DFT results

Task: estimate the GGA-PBEsol result for Fr3TeSe [P-6] (remark: doubtful).
Answer: mean electron mass 0.40 electron masses

Task: estimate the BEEF-vdW result for ReLi2Br4Cl2 [P-1] (remark: not the ground state; doubtful).
Answer: mean electron mass 2.34 electron masses

Task: estimate the TM result for MgK2SiS4 [I-42m].
Answer: mean electron mass 0.58 electron masses

Task: estimate the GGA-PBEsol result for Fe2SrS4 [I4/m].
Answer: mean electron mass 1.75 electron masses

Task: estimate the r²SCAN result for Ge8SSe3Te4 [R-3m] (remark: doubtful: the gap is so narrow that the bands may be inverted).
Answer: mean electron mass 0.04 electron masses

Q: What does r²SCAN give for Li2KSb [Fm-3m]?
A: The mean electron mass is 0.47 electron masses.

Q: What does r²SCAN give for NaLi2YAs2 [P-3m1]?
A: The mean electron mass is 0.45 electron masses.

Q: What does r²SCAN give for Bi2STeSe [P2/m]?
A: The mean electron mass is 0.14 electron masses.

Q: What does LDA (VWN) give for K6S2Se [I4/mmm]?
A: The mean electron mass is 0.33 electron masses.

Task: estimate the r²SCAN result for Ta2RbNaS4 [P-3m1].
Answer: mean electron mass 0.87 electron masses

Q: What does GGA-PBEsol give for Ga2CaSiP4 [I-42m]?
A: The mean electron mass is 0.11 electron masses.

Task: estimate the HLE16 result for Al2P2SeS5 [Cm].
Answer: mean electron mass 0.45 electron masses

Task: estimate the r²SCAN result for AlCrS3 [Cmc2_1].
Answer: mean electron mass 1.01 electron masses

Task: estimate the AM05 result for SrB2HfO6 [R-3c].
Answer: mean electron mass 1.42 electron masses

Task: estimate the r2SCAN+D3(BJ)-ATM result for Zn2BeMgSe4 [P3m1].
Answer: mean electron mass 0.17 electron masses

Task: estimate the r²SCAN result for ZnCd5Te2S2Se2 [Cm].
Answer: mean electron mass 0.11 electron masses

Q: What does r2SCAN+D3(BJ)-ATM give for MgSc2Se4 [R3m]?
A: The mean electron mass is 1.09 electron masses.

Q: What does r²SCAN give for CdCa2H6 [Fm-3m]?
A: The mean electron mass is 0.55 electron masses.

Q: What does GGA-PBEsol give for K4HClBr2 [P2/m] (remark: doubtful)?
A: The mean electron mass is 0.83 electron masses.

Task: estimate the GGA-PBEsol result for AlRbSbH [R3m] (remark: doubtful).
Answer: mean electron mass 0.38 electron masses

Task: estimate the GGA-PBEsol result for PbCdSnS3 [P3m1] (remark: doubtful).
Answer: mean electron mass 0.25 electron masses

Task: estimate the rMS-RPBEl result for Cs2SeF2Br3Cl [Fmm2].
Answer: mean electron mass 1.37 electron masses

Q: What does mTASK give for BaAs2B2O7 [R32]?
A: The mean electron mass is 0.93 electron masses.

Q: What does mTASK give for Ta2BaO6 [C2/m]?
A: The mean electron mass is 1.08 electron masses.

Task: estimate the PBEsol+U result for Cd2Zn3STe4 [R3m] (remark: doubtful: the gap is so narrow that the bands may be inverted).
Answer: mean electron mass 0.07 electron masses

Q: What does HSE06 give for LiK3Rb2O2Te [Pmm2]?
A: The mean electron mass is 0.43 electron masses.

Task: estimate the TASK result for Hg3MgS4 [I-42m].
Answer: mean electron mass 0.17 electron masses

Task: estimate the LDA result for Ga3In3Y2N8 [P3m1].
Answer: mean electron mass 0.13 electron masses

Q: What does mBJ+SOC give for ZnLiAgTe2 [P3m1]?
A: The mean electron mass is 0.14 electron masses.

Task: estimate the mBEEF result for NbTl2FrSe4 [I-42m] (remark: doubtful).
Answer: mean electron mass 1.57 electron masses

Q: What does HSE06 give for Sn5SSe3Te [R3m]?
A: The mean electron mass is 0.18 electron masses.

Q: What does GGA-PBEsol give for Pb2SrTe3 [P-3m1]?
A: The mean electron mass is 0.16 electron masses.